Simulation summary

crystal & space group & case & method & remark & result & lab value \\
\hline
tetragonal perovskite SrCsCl$_{3}$ & - & - & PBEsol & - & bulk modulus 23 GPa & - \\
CuAu-type PtNi & - & substitutional W impurity at the Pt site, 1 of 16 replaced & r2SCAN & - & near-Fermi-level density of states (DOS, window half-width ≈ 0.4 eV) 1.026 states/eV per atom; degree of spin polarisation around E$_{F}$ -49.98 %; net spin magnetic moment per cell 15.92 μ_B; maximum site-projected spin moment 0.890 μ_B & - \\
FeNb2O6 & C2/m & - & HISS & - & maximum site-projected spin moment 3.573 μ_B & FeNb2O6 (Pbcn): ordered moment 3.87 μB (for Fe, 4.2 K) \\
AgCa$_{5}$ & C2/m & neutral Ca monovacancy (12-fold site), supercell size: 36 atoms, chemical potential limit: Ca-rich & r²SCAN+SOC & doubtful: it includes the strain energy of another functional's geometry & energy of formation 1.1 eV & - \\
FeAlCa$_{6}$O$_{2}$ & Fm-3m & - & PET-OMat-S (machine-learned potential) & - & polycrystalline transverse sound velocity 3.625 km/s; Debye temperature derived from elastic moduli 419.6 K & - \\
CInNiRh$_{2}$ & P4/mmm, No. 123 & point defect $\mathrm{V_{In}}^{0}$, 30-atom cell, μ$_{i}$ = μ$_{i}$(pure element) & PET-OMat-S (machine-learned potential) & - & energy of formation 1.5 eV & - \\
Al$_{2}$CuCo$_{3}$(110) & P4mm & thickness t = 3.9 Å & PBEsol & - & electron work function 4.5 eV & - \\
Zn$_{3}$Cd$_{3}$S$_{4}$Se$_{2}$ & P1 & neutral interstitial Se, 36-atom simulation cell, with respect to the elemental phases & HSE06 & doubtful: it includes the strain energy of another functional's geometry & energy of formation 1.9 eV & - \\
Ba2AuAg3Sn4 & P-4m2 & neutral Ba vacancy, 30-atom cell & SCAN+rVV10 & - & near-Fermi-level density of states (DOS, window half-width ≈ 0.4 eV) 0.475 states/eV per atom & - \\
AgCu2AuSn2 & Cmcm & - & HSE06 & - & near-Fermi-level density of states (DOS, window half-width ≈ 0.4 eV) 0.265 states/eV per atom & - \\
SnPdAu$_{2}$(100) & I-4m2 & thickness t = 6.1 Å & HSE06 & doubtful: it includes the strain energy of another functional's geometry & E$_{surf}$ 0.9 J m-2 & - \\
AlP(001) & P4$_{2}$/mnm & thickness t = 15.6 Å & HSE06 & - & computed minimum direct band gap 2.619 eV & bulk AlP (F-43m): smallest direct gap 3.6 eV (298 K) \\